Computed values

At the the study of adsorption in HSE06+D4 (starting from r2SCAN+rVV10's structures) level, a chalcopyrite cadmium tin diphosphide(110) slab (space group I-42d) (slab: large) shows an adsorption energy of CO by HSE06+D4 of -0.75 eV.

According to the study of adsorption in HSE06+D4 (starting from r2SCAN+rVV10's structures), a Mg<sub>4</sub>Te<sub>3</sub>Se(114) slab (space group P-4m2) has an adsorption energy of CO by HSE06+D4 of -0.55 eV.

According to the study of adsorption in HSE06+D4 (starting from r2SCAN's structures), a SrYScTe<sub>4</sub>(100) slab (space group Pnma) (slab: large) has an adsorption energy of CO by HSE06+D4 of -0.74 eV.

According to the study of adsorption in HSE06+D4 (starting from r2SCAN+rVV10's structures), the (001) surface of Bi2O2Se (space group I4/mmm) has an adsorption energy of CO by HSE06+D4 of -0.35 eV.

According to the study of adsorption in HSE06+D4 (starting from r2SCAN's structures), a ZrMoGe(210) slab (space group Pnma) has an adsorption energy of CO by HSE06+D4 of -2.51 eV.

According to the study of adsorption in HSE06+D4 (starting from r2SCAN+rVV10's structures), a FePdSb<sub>6</sub>(100) slab (space group Pn-3) (slab: large) has an adsorption energy of CO by HSE06+D4 of -2.40 eV.

At the the study of adsorption in HSE06+D4 (starting from r2SCAN's structures) level, an Ag<sub>2</sub>GeS<sub>3</sub>(100) slab (space group Cmc2<sub>1</sub>) shows an adsorption energy of CO by HSE06+D4 of -0.26 eV.

At the the study of adsorption in HSE06+D4 (starting from r2SCAN's structures) level, a Ca<sub>2</sub>TiPt<sub>7</sub>As<sub>2</sub>P(001) slab (space group I-4m2) shows an adsorption energy of CO by HSE06+D4 of -1.27 eV.

According to the study of adsorption in HSE06+D4 (starting from r2SCAN's structures), a Zn<sub>2</sub>SeS(112) slab (space group P-4m2) has an adsorption energy of CO by HSE06+D4 of -0.43 eV.

According to the study of adsorption in HSE06+D4 (starting from r2SCAN's structures), a Sc<sub>2</sub>Rh<sub>3</sub>In(11-20) slab (space group P-3m1) has an adsorption energy of CO by HSE06+D4 of -2.29 eV.

According to the study of adsorption in HSE06+D4 (starting from r2SCAN+rVV10's structures), an InSb<sub>3</sub>Se<sub>6</sub>(10-2) slab (space group P2<sub>1</sub>/m) has an adsorption energy of CO by HSE06+D4 of -0.15 eV.

According to the study of adsorption in HSE06+D4 (starting from r2SCAN's structures), the (010) surface of nickel tungsten oxide (NiWO<sub>4</sub>) (space group P2/c) has an adsorption energy of CO by HSE06+D4 of -0.60 eV, an adsorption energy of H2O by HSE06+D4 of -0.98 eV and an adsorption energy of CO less that of H2O by HSE06+D4 of 0.39 eV.

At the the study of adsorption in HSE06+D4 (starting from r2SCAN+rVV10's structures) level, an Al<sub>2</sub>Te<sub>2</sub>Se(110) slab (space group Imm2) shows an adsorption energy of CO by HSE06+D4 of -0.74 eV.

According to the study of adsorption in HSE06+D4 (starting from r2SCAN's structures), the (010) surface of Cu2HgGeSeS3 (space group Cm) has an adsorption energy of CO by HSE06+D4 of -0.82 eV.

According to the study of adsorption in HSE06+D4 (starting from r2SCAN's structures), a Ti<sub>2</sub>In<sub>2</sub>N(0001) slab (space group R-3m) has an adsorption energy of CO by HSE06+D4 of -0.09 eV.

According to the study of adsorption in HSE06+D4 (starting from r2SCAN+D4's structures), the (0001) surface of AgBi4Te7 (space group P-3m1) has an adsorption energy of CO by HSE06+D4 of -0.10 eV.

According to the study of adsorption in HSE06+D4 (starting from r2SCAN's structures), a Cd<sub>2</sub>SnGeN<sub>4</sub>(010) slab (space group Pmn2<sub>1</sub>) has an adsorption energy of CO by HSE06+D4 of -0.73 eV.

At the the study of adsorption in HSE06+D4 (starting from r2SCAN+rVV10's structures) level, the (100) surface of digallium pentatelluride (Ga<sub>2</sub>Te<sub>5</sub>) (space group I4/m) shows an adsorption energy of CO by HSE06+D4 of -0.25 eV.

At the the study of adsorption in HSE06+D4 (starting from r2SCAN's structures) level, the (101) surface of zirconium orthogermanate (ZrGeO<sub>4</sub>) (space group I4<sub>1</sub>/a) (slab: large) shows an adsorption energy of CO by HSE06+D4 of -0.62 eV.

According to the study of adsorption in HSE06+D4 (starting from r2SCAN's structures), the (100) surface of HgS2 (space group Pbca) has an adsorption energy of CO by HSE06+D4 of -0.17 eV.

At the the study of adsorption in HSE06+D4 (starting from r2SCAN's structures) level, a Ca<sub>2</sub>TiPt<sub>7</sub>P<sub>3</sub>(116) slab (space group I-4m2) shows an adsorption energy of CO by HSE06+D4 of -1.275 eV.

At the the study of adsorption in HSE06+D4 (starting from r2SCAN's structures) level, the (100) surface of Ni4TiGeO8 (space group F-43m) shows an adsorption energy of CO by HSE06+D4 of -0.62 eV, an adsorption energy of H2O by HSE06+D4 of -1.36 eV and an adsorption energy of CO less that of H2O by HSE06+D4 of 0.75 eV.

According to the study of adsorption in HSE06+D4 (starting from r2SCAN+rVV10's structures), an AgPbCuTe<sub>3</sub>(001) slab (space group P2<sub>1</sub>/m) has an adsorption energy of CO by HSE06+D4 of -0.21 eV.

According to the study of adsorption in HSE06+D4 (starting from r2SCAN+rVV10's structures), a cubic perovskite cesium cadmium tribromide(211) slab (space group Pm-3m) has an adsorption energy of CO by HSE06+D4 of -0.21 eV.

According to the study of adsorption in HSE06+D4 (starting from r2SCAN+rVV10's structures), a Rb<sub>3</sub>TlAu<sub>6</sub>Se<sub>5</sub>(10-12) slab (space group P-62c) (slab: large) has an adsorption energy of CO by HSE06+D4 of -0.18 eV.

According to the study of adsorption in HSE06+D4 (starting from r2SCAN's structures), the (110) surface of LiCuO (space group I4/mmm) has an adsorption energy of CO by HSE06+D4 of -0.06 eV.

According to the study of adsorption in HSE06+D4 (starting from r2SCAN+rVV10's structures), the (001) surface of zirconium triselenide (ZrSe<sub>3</sub>) (space group P2<sub>1</sub>/m) has an adsorption energy of CO by HSE06+D4 of -0.13 eV.

According to the study of adsorption in HSE06+D4 (starting from r2SCAN+rVV10's structures), a CsHg<sub>5</sub>Cl<sub>11</sub>(010) slab (space group C2/m) has an adsorption energy of CO by HSE06+D4 of -0.19 eV.

According to the study of adsorption in HSE06+D4 (starting from r2SCAN's structures), a Li<sub>3</sub>NdP<sub>2</sub>(0001) slab (space group P-3m1) has an adsorption energy of CO by HSE06+D4 of -0.39 eV.

At the the study of adsorption in HSE06+D4 (starting from r2SCAN's structures) level, the (211) surface of Gd2Zr2O7 (space group Fd-3m) shows an adsorption energy of CO by HSE06+D4 of -0.56 eV.

According to the study of adsorption in HSE06+D4 (starting from r2SCAN's structures), a chalcopyrite magnesium germanium diphosphide(110) slab has an adsorption energy of CO by HSE06+D4 of -0.60 eV.

At the the study of adsorption in HSE06+D4 (starting from r2SCAN's structures) level, a beta-zinc molybdenum oxide(001) slab (slab: large) shows an adsorption energy of CO by HSE06+D4 of -0.67 eV.